Calculated properties

1. MgZrZn10 in Pmmm: r²SCAN interband part of Im ε(ω) at a photon energy of 0.5 eV 46, interband part of Im ε(ω) at a photon energy of 0.75 eV 47, interband part of Im ε(ω) at a photon energy of 1 eV 40, interband part of Im ε(ω) at a photon energy of 1.25 eV 33, interband part of Im ε(ω) at a photon energy of 1.5 eV 32, interband part of Im ε(ω) at a photon energy of 2 eV 28
2. Y<sub>6</sub>Ge<sub>3</sub>AsS<sub>2</sub> in No. 12: r²SCAN interband part of Im ε(ω) at a photon energy of 0.5 eV 26, interband part of Im ε(ω) at a photon energy of 0.75 eV 19, interband part of Im ε(ω) at a photon energy of 1 eV 15, interband part of Im ε(ω) at a photon energy of 1.25 eV 13, interband part of Im ε(ω) at a photon energy of 1.5 eV 11, interband part of Im ε(ω) at a photon energy of 2 eV 8.5
3. BaMgGaAl2 in Imm2: r²SCAN interband part of Im ε(ω) at a photon energy of 3 eV 17, interband part of Im ε(ω) at a photon energy of 5 eV 4.1
4. Mg<sub>4</sub>In<sub>3</sub>Sn<sub>2</sub> in No. 2: r²SCAN interband part of Im ε(ω) at a photon energy of 3 eV 8.0, interband part of Im ε(ω) at a photon energy of 5 eV 1.6
5. ordered LaTe<sub>0.8</sub>S<sub>0.2</sub> in No. 139: r²SCAN+rVV10 interband part of Im ε(ω) at a photon energy of 3 eV 2.3, interband part of Im ε(ω) at a photon energy of 5 eV 9.3
6. Hf<sub>3</sub>ZnN in No. 63: r²SCAN interband part of Im ε(ω) at a photon energy of 0.5 eV 30, interband part of Im ε(ω) at a photon energy of 0.75 eV 18, interband part of Im ε(ω) at a photon energy of 1 eV 19, interband part of Im ε(ω) at a photon energy of 1.25 eV 18, interband part of Im ε(ω) at a photon energy of 1.5 eV 15, interband part of Im ε(ω) at a photon energy of 2 eV 18
7. MgZrIr2 in P4/mmm: r²SCAN interband part of Im ε(ω) at a photon energy of 3 eV 13, interband part of Im ε(ω) at a photon energy of 5 eV 13
8. Sr<sub>2</sub>La<sub>4</sub>Sb<sub>3</sub>O<sub>2</sub> in No. 139: r²SCAN+rVV10 interband part of Im ε(ω) at a photon energy of 0.5 eV 17, interband part of Im ε(ω) at a photon energy of 0.75 eV 19, interband part of Im ε(ω) at a photon energy of 1 eV 5.2, interband part of Im ε(ω) at a photon energy of 1.25 eV 7.9, interband part of Im ε(ω) at a photon energy of 1.5 eV 6.6, interband part of Im ε(ω) at a photon energy of 2 eV 3.6
9. MgAg<sub>2</sub>Zn<sub>2</sub> in No. 12: r²SCAN interband part of Im ε(ω) at a photon energy of 0.5 eV 63, interband part of Im ε(ω) at a photon energy of 0.75 eV 38, interband part of Im ε(ω) at a photon energy of 1 eV 28, interband part of Im ε(ω) at a photon energy of 1.25 eV 23, interband part of Im ε(ω) at a photon energy of 1.5 eV 23, interband part of Im ε(ω) at a photon energy of 2 eV 20
10. SrMgZn<sub>2</sub> in No. 62: r²SCAN interband part of Im ε(ω) at a photon energy of 0.5 eV 111, interband part of Im ε(ω) at a photon energy of 0.75 eV 57, interband part of Im ε(ω) at a photon energy of 1 eV 36, interband part of Im ε(ω) at a photon energy of 1.25 eV 23, interband part of Im ε(ω) at a photon energy of 1.5 eV 17, interband part of Im ε(ω) at a photon energy of 2 eV 9.1
11. Sr<sub>2</sub>Al<sub>7</sub> in No. 164: r²SCAN interband part of Im ε(ω) at a photon energy of 0.5 eV 80, interband part of Im ε(ω) at a photon energy of 0.75 eV 60, interband part of Im ε(ω) at a photon energy of 1 eV 48, interband part of Im ε(ω) at a photon energy of 1.25 eV 41, interband part of Im ε(ω) at a photon energy of 1.5 eV 37, interband part of Im ε(ω) at a photon energy of 2 eV 30
12. NbNi<sub>3</sub>Al<sub>2</sub> in No. 123: r²SCAN interband part of Im ε(ω) at a photon energy of 0.5 eV 37, interband part of Im ε(ω) at a photon energy of 0.75 eV 21, interband part of Im ε(ω) at a photon energy of 1 eV 17, interband part of Im ε(ω) at a photon energy of 1.25 eV 16, interband part of Im ε(ω) at a photon energy of 1.5 eV 14, interband part of Im ε(ω) at a photon energy of 2 eV 9.6